Simulation summary

LiBi2NbO6 (P21/c) / r²SCAN / orientationally averaged effective hole mass (harmonic average) 0.965 m_0
GaAl3P2Sb2 (Amm2) / r2SCAN+D3(BJ) / orientationally averaged effective hole mass (harmonic average) 0.238 m_0
Cd6MnTe7 (R3m) / GGA-PBEsol (remark: doubtful: the gap is so narrow that the bands may be inverted) / orientationally averaged effective hole mass (harmonic average) 0.192 m_0
NaBa2Sr2B3N6 (Fmmm), on the lattice of NaSr2Pb2B3N6 / GGA-PBEsol / orientationally averaged effective hole mass (harmonic average) 0.715 m_0
tin monoxide (SnO) (Pca21), +3% uniaxial strain along [100], other dimensions held / r2SCAN+rVV10 / orientationally averaged effective hole mass (harmonic average) 0.852 m_0 / median optical transition energy 4.557 eV / E_strain 2.246 meV atom⁻¹ / σ (uniaxial, tension positive) 1.517 GPa
Sc4In3N7 (I4/mmm), at 12 GPa / GGA-PBEsol (remark: doubtful: the gap is so narrow that the bands may be inverted) / orientationally averaged effective hole mass (harmonic average) 0.472 m_0
Cu2HgGa2S5 (Cm) / r²SCAN / orientationally averaged effective hole mass (harmonic average) 0.349 m_0
tetragonal CHN (I4mm), at 1 GPa / rev-vdW-DF2 (remark: doubtful) / orientationally averaged effective hole mass (harmonic average) 2.410 m_0
chalcopyrite copper aluminum disulfide (I-42d), +6.75% shear strain between [100] and [001] / mBJ / orientationally averaged effective hole mass (harmonic average) 1.628 m_0; vs observed: unstrained CuAlS2 (I-42d): hole mass 1.1 m_e (single crystal, heavy holes, topmost valence band V1, from exciton translation mass 1.0-1.3, exciton reflectivity analysis)
K2Au2ZrTe4 (C2) / r²SCAN (remark: doubtful) / orientationally averaged effective hole mass (harmonic average) 0.970 m_0
SBN50 (BaSrNb4O12) (P2/m) / GGA-PBEsol (remark: doubtful) / orientationally averaged effective hole mass (harmonic average) 1.728 m_0
Hg3Ga2O6 (R-3c) / GGA-PBEsol (remark: doubtful) / orientationally averaged effective hole mass (harmonic average) 2.456 m_0
KBaP (F-43m), +2.4% biaxial strain in the (110) plane / rSCAN (remark: doubtful) / orientationally averaged effective hole mass (harmonic average) 1.370 m_0
Ge4Sn2STe5 (P3m1) / TASK / orientationally averaged effective hole mass (harmonic average) 0.083 m_0
Cs2HfF4I2 (I4/mmm) / GGA-PBEsol (remark: doubtful) / orientationally averaged effective hole mass (harmonic average) 3.874 m_0 / Hill-averaged Poisson ratio 0.368
xenon (Xe) (P63/mmc), at 3 GPa / r2SCAN+D3(BJ)-ATM+SOC / orientationally averaged effective hole mass (harmonic average) 0.854 m_0
W2Mo2Se3Te5 (P3m1), -3% biaxial strain in the (0001) plane / rev-vdW-DF2 / orientationally averaged effective hole mass (harmonic average) 0.609 m_0 / E_strain 24.91 meV atom⁻¹ / mean in-plane stress (negative in compression) -5.901 GPa
ZrSnPtS6 (P3m1), +0.5% biaxial strain in the (0001) plane / rev-vdW-DF2 / orientationally averaged effective hole mass (harmonic average) 1.483 m_0 / E_strain 0.487 meV atom⁻¹ / mean in-plane stress (negative in compression) 0.838 GPa
Ba2Ag2S2Se (C2/m) / vdW-DF-cx / orientationally averaged effective hole mass (harmonic average) 0.722 m_0
C10H8I2N2Pt (C2/c), at 6 GPa / HSE03 (remark: doubtful) / orientationally averaged effective hole mass (harmonic average) 1.713 m_0
HfZr2Se6 (P-31c), -1% biaxial strain in the (0001) plane / HLE17 / orientationally averaged effective hole mass (harmonic average) 0.311 m_0
La2TaNbO8 (C2), -0.8% biaxial strain in the (100) plane / SCAN (remark: doubtful) / orientationally averaged effective hole mass (harmonic average) 2.044 m_0
COSe (R3m), on the lattice of COS / r2SCAN+D3(BJ) / orientationally averaged effective hole mass (harmonic average) 2.021 m_0 / Hill-averaged shear modulus G_H 6.85 GPa / Young's modulus (Voigt–Reuss–Hill average) 17.52 GPa / elastic stiffness c11 19.05 GPa / elastic stiffness c12 8.17 GPa
chalcopyrite CuBSe2 (I-42d), at 3 GPa / GGA-PBEsol / orientationally averaged effective hole mass (harmonic average) 0.336 m_0